Simulation summary

According to DFT (r2SCAN), an In atom (bonded to 6 O; 3.01 Å from the defect) at interstitial H (charge +1; as a hydroxyl; nearest metals Ga at 2.3 Å, In at 2.4 Å, Ga at 2.6 Å, In at 3.0 Å and In at 3.4 Å) in a-In-Ga-O (cation ratio In:Ga = 2:1) (remark: not checked against measurements; a learned potential made the glass; without the cell's charged background, about 0.2 eV higher per unit of positive charge; with the core hole its sign may differ) has an initial-state In 1s binding-energy shift (relative to its element's mean in the defect-free film) of -0.37 eV and an initial-state In 1s binding-energy shift (relative to the same atom without the defect) of 0.09 eV.

At the DFT (r2SCAN) level, an In atom (bonded to 6 O; 2.58 Å from the defect) at two interstitial H from a split H2 (charge 0; as one H on metal and a hydroxyl; the metals nearest to either H are In at 1.9 Å, In at 2.1 Å, In at 2.6 Å, In at 2.6 Å and In at 3.1 Å) in amorphous In2O3 (remark: not checked against measurements; a learned potential made the glass; includes a lasting rearrangement of the glass; with the core hole its sign may differ) shows an initial-state In 1s binding-energy shift (relative to its element's mean in the defect-free film) of -0.39 eV and an initial-state In 1s binding-energy shift (relative to the same atom without the defect) of -0.16 eV.